First-principles data

WMoS3Se (#8), two-dimensional structure, number of layers: 2 by PBE+rVV10L (remark: doubtful) -> conduction band minimum below the vacuum level 4.53 eV
WMo2S6, sheet by DFT-LDA -> conduction band minimum below the vacuum level 4.41 eV
MgZn2O3, (010) film, about 15 Å thick ({110} on the underlying cubic axes), with Cd for the outermost Zn by r²SCAN -> conduction band minimum below the vacuum level 4.16 eV
HfPt3S3Se5 (Pm), sheet, 2 layers by PBE+D3(BJ) (remark: doubtful) -> conduction band minimum below the vacuum level 4.93 eV